With r2SCAN meta-GGA, we obtain for LiSm2OsO6 (P21/c) (at 300 K) a frequency below which phonons contribute 50% of κ_L in 100 nm grains of 61 1/cm and a frequency below which phonons contribute 90% of κ_L in 100 nm grains of 160 1/cm.
Calculations on Pt2Se3Tl (P-3m1) (at 300 K) with r2SCAN meta-GGA yield a frequency below which phonons contribute 50% of κ_L in 100 nm grains of 33 1/cm and a frequency below which phonons contribute 90% of κ_L in 100 nm grains of 173 1/cm.